First-principles data

LAK on r²SCAN geometries gives an O atom (bonded to 2 In and 2 Zn at 1.94 to 2.14 Å) in amorphous 1:1:2 indium-gallium-zinc oxide (undefected host, quenched structure no. 3) (remark: such values missed their lab check; a learned potential made the glass) a ¹⁷O quadrupolar coupling constant C_Q of 2.52 MHz.
ωB97M-V//ωB97X-D3(BJ) gives the gas-phase dissociation Fe(CO)3(CNMe)⁻ → Fe(CO)2(CNMe)⁻ + CO (CNMe: methyl isocyanide) (remark: not checked against measurements; the double hybrid and the other functionals disagree; spin-contaminated) a ΔE_diss(0 K) of 1.62 eV.
r²SCAN ΔSCF on r²SCAN+rVV10 geometries predicts that a surface N atom (bonded to 3 Si, and to Hf of the adsorbate; 1.4 Å below the adsorbate-free surface's top heavy atom) beside intact adsorbed HfI4 on Si3N4 (amorphous, 4.3 NH2 + 4.3 NH per nm²) (adsorbed at a surface density of 0.86 × 10¹⁴ per cm²) (remark: its lab check passed, but had no case like this; one small patch, and a learned potential made the glass; the surface is metastable, as it has a lower form; at best metastable, as a reacted form is lower) has a N 1s core-level binding energy (CLBE, from the surface's pre-adsorption vacuum level, aligned to one measured peak) of 402.05 eV, an E_B(N 1s) − E_B(substrate N 1s) of 1.03 eV, a N 1s initial-state shift vs. the substrate line of 1.50 eV and a final-state contribution to the N 1s core-level shift relative to the substrate peak of -0.47 eV.
TASK on r²SCAN+rVV10 geometries predicts that 2H-MoS2 (P63/mmc) with V on 4.17% of the Mo sites (7.7×10²⁰ cm⁻³) (bulk layered crystal, periodic array of neutral dopants, at the undoped r2SCAN+rVV10 lattice, no spin-orbit coupling) (remark: not checked against measurements) has a free holes per dopant of 1.
r²SCAN with HSE06 band edges predicts that the Cu_Sc defect in cubic Sc2O3 in Ia-3 (substitutional site 8a, coordination number 6 with O ligands, mean bond length at the site 2.12 Å) (remark: less sure for a partly filled d or f shell; the carriers may be the host's own; a charge may not be stable; the host's gap may be too narrow; this method missed its lab check) has a trap level E_t − E_v (2+/+) of 0.54 eV and a trap depth E_c − E_t (2+/+) of 5.16 eV.
DFT-PBEsol gives full-Heusler LiRhGa2 (remark: not checked against measurements) a ballistic-limit conductance per cross-sectional area, current crossing the (001) plane of 0.960 ×10¹⁵ S/m², a ballistic-limit conductance per cross-sectional area, current crossing the (110) plane of 0.915 ×10¹⁵ S/m², a ballistic-limit conductance per cross-sectional area, current crossing the (111) plane of 0.947 ×10¹⁵ S/m² and a mean ballistic G/A, averaged over all planes of 0.940 ×10¹⁵ S/m².
r²SCAN+rVV10 gives one He atom in a-C:H network whose H atomic fraction is 36% (represented by C96H54) (energetically preferred site in one glass model, centered 2.77 Å from the nearest atom of the unperturbed network, closest approach He–H at 2.77 Å, guest at rest) (remark: the glass is a bond-switching model) a highest harmonic normal-mode frequency of the gas species with the glass network fixed of 80 cm-1.
rev-vdW-DF2 gives the Co(0001) surface with adsorbed Co(CH3N(CH3)CH2CHN(CH3)CH3) a nearest-neighbor distance from adsorbate Co to surface Co of 2.21 angstrom, a nearest surface Co distance from adsorbate N of 2.10 angstrom, a nearest surface Co distance from adsorbate C of 2.04 angstrom, a maximum C-N bond length within the adsorbate of 1.50 angstrom, a r(C–C) within the adsorbate of 1.54 angstrom and a Co-N bond length of the adsorbed species of 2.04 angstrom.
DFT-PBEsol predicts that La-substituted rutile TiO2 (8-f.u. supercell, 4 La_Ti, 2 oxygen vacancies) (lowest arrangement found, stress-free, space group Cc, the ideal rutile cell's axes a ≤ b, single domain at 0 K and fixed strain) (remark: the same calculation in r2SCAN+rVV10 missed its lab check; the rutile cell is probably only metastable; the rutile cell is partly reconstructed; undoped rutile TiO2 comes out much too soft) has an average static permittivity ⟨ε_s⟩ of 23.4, a static dielectric tensor component ε_aa of 22.4, a static dielectric tensor component ε_bb of 22.4 and a static dielectric constant along c of 25.3.
rev-vdW-DF2 predicts that Ti(CH3CH(CH3)O)3* → Ti(CH3CH(CH3)O)2* + CH3CH(CH3)O* on the Al-terminated Al3Ti(110) surface has a d_TS(Ti-O), breaking bond of 2.87 angstrom, an imaginary frequency of the transition state (magnitude, rigid slab) of 179 cm-1, a total net Bader charge of the adsorbed species in the TS geometry of -1.44 e and an E_ZPE(TS) − E_ZPE(IS) of -0.03 eV.
ωB97M-V/SMD//B3LYP-D4 predicts that the aqueous cleavage of the Si-Si bond of SiHF-Si on an edge of a ten-atom cage cut from silicon and capped with H, as on a (100) face (a cluster model of silicon) by F⁻ (3 further explicit waters, etchant at 1 mol/L, associative path) (remark: this method missed its lab check) has a relative Gibbs energy of the post-reaction complex (25 °C, separated reactants as zero) of -83.3 kJ mol⁻¹.
CCSD(T)//ωB97X-D3(BJ) gives the gas-phase electron-impact dissociative ionization SnS + e⁻ → S⁺ + Sn + 2e⁻ (remark: not checked against measurements; an atom's spin-orbit lowering may be too small) a minimum energy thermochemically required for the reaction at 0 K of 15.06 eV.
RPBE + defect scattering theory gives orthorhombic TiSi2 in Fddd (lattice parameters ordered a < b < c) (remark: not checked against measurements; this defect holds the excess only below a site fraction of about 7e-10 at 400 °C) a residual resistivity per at.% excess Si in the dilute limit, with Ti vacancies as the compensating defect of 49.6 μΩ-cm.
PBE0-D3(BJ) predicts that the gas-phase reaction Ca(OiPr)2 → CaH(OiPr) + Me2CO (remark: not checked against measurements) has a reaction enthalpy ΔH_r at T = 298 K of 213.8 kJ mol⁻¹ and a ΔS_rxn at 298 K and 1 bar of 179 J/(mol K).
rev-vdW-DF2 predicts that the reaction CH3NH* → CH3* + NH* on Si-terminated ZrSi2(021) (axes c < a < b) (remark: not checked against measurements) has a Δ_rE for separately adsorbed species of -0.79 eV.
PBEsol on r²SCAN+rVV10 geometries gives perovskite KNbO3 ((001) film at -3% biaxial strain, space group P4mm, pseudocubic axes a ≤ b) (remark: this method missed its lab check) an optical dielectric constant along the a axis of 5.76, a high-frequency dielectric constant along b of 5.76 and a cc component of the high-frequency dielectric tensor ε_∞ of 4.49.
r²SCAN ΔSCF on r²SCAN+rVV10 geometries gives a surface Mo atom (bonded to 10 Mo, and to Cl and Al of the adsorbate; level with the adsorbate-free surface's top heavy atom) beside intact adsorbed AlMe2Cl on bare Mo(110) surface (adsorbed at a surface density of 0.89 × 10¹⁴ per cm²) (remark: its lab check passed, but had no case like this; at best metastable, as a reacted form is lower) a Mo 3d5/2 core-level binding energy relative to E_F (calibrated against one experimental peak) of 227.70 eV, an E_B(Mo 3d5/2) − E_B(substrate Mo 3d5/2) of -0.20 eV, a Mo 3d5/2 initial-state shift vs. the substrate line of -0.09 eV and a final-state contribution to the Mo 3d5/2 core-level shift relative to the substrate peak of -0.11 eV.
DFT-r2SCAN predicts that an O atom (neighbours Ga at 1.94 Å (which has 5 O), Zn at 2.05 Å (4 O), In at 2.21 Å (5 O), In at 2.23 Å (6 O); 2.57 Å from the defect) at an O vacancy (charge +2; the missing O was bonded to 3 In and 1 Zn; nearest metals Zn at 2.1 Å, In at 2.4 Å, In at 2.7 Å, In at 2.8 Å and Ga at 3.2 Å) in amorphous 4:1:1 indium-gallium-zinc oxide (remark: such values missed their lab check; a learned potential made the glass; includes a lasting rearrangement of the glass) has a ¹⁷O quadrupolar coupling constant C_Q of 3.39 MHz and a quadrupolar asymmetry of 0.56.
DFT-r2SCAN predicts that an In atom (bonded to 5 O at 2.05 to 2.39 Å) in amorphous InGaZnO4 of low density (5.53 g/cm³) (defect-free, quenched sample 4) (remark: such values missed their lab check, which had only other elements; a learned potential made the glass) has a ¹¹⁵In NMR quadrupolar coupling parameter C_Q of 226 MHz and a quadrupolar asymmetry of 0.47.
r²SCAN+rVV10 gives rock salt AlN with Zn on 4.17% of the cation sites and V on 2.08% of the cation sites (stress-free, one quasi-random Al45Zn2VN48 cell) an ECN of Al of 6.0, a mean interatomic distance from Al to its bonded neighbors of 2.020 angstrom, an ECN of V of 5.7, a mean interatomic distance from V to its bonded neighbors of 1.976 angstrom, an ECN of Zn of 6.0 and a mean interatomic distance from Zn to its bonded neighbors of 2.121 angstrom.
DFT-HSE06 predicts that polar orthorhombic (Pca21) HfO2 with Sn on 18.8% of the cation sites (stress-free, one quasi-random Hf26Sn6O64 cell, single domain, axis 1 the long one and 3 along the polarization as counted from fluorite) (remark: not checked against measurements) has an elastic modulus C11 of 105 GPa, an elastic modulus C22 of 369 GPa, an elastic modulus C33 of 342 GPa, an elastic modulus C23 of 99 GPa, an elastic modulus C13 of -22 GPa and an elastic modulus C12 of 48 GPa.
scalar-relativistic MP2 gives a free pair of neutral cadmium and cesium atoms (lowest-energy spin-unrestricted solution found) (remark: unlike r2SCAN's) a net number of unpaired electrons at 0.5 Å of 1 and a net number of unpaired electrons at 0.7 Å of 1.
HSE06 on r²SCAN+rVV10 geometries predicts that a freestanding (001)-oriented ZrO2 thin film 6 cation layers thick, cut from the ferroelectric orthorhombic Pca2_1 phase (polar axis: c, substitution: O → NH, number per face per cell: 2, cell area: 27 Å², face labels: by as-cut polarization) (remark: not checked against measurements; the film left that phase as it relaxed, and what it became depends on the search; sensitive to the arrangement of H; the k-mesh can miss a band edge) has an IE (positive polar face) of 6.06 eV, an ionization potential of the negatively polarized surface of 6.05 eV, an electron affinity of the positive polar surface of 1.78 eV, a χ (P⁻ surface) of 1.77 eV and a calculated band-gap energy (counting any surface states) of 4.28 eV.
DFT-r2SCAN predicts that the Ru_i defect in cuprite (Cu2O) has a Q_Bader(Ru), q = -1 of 0.11 e.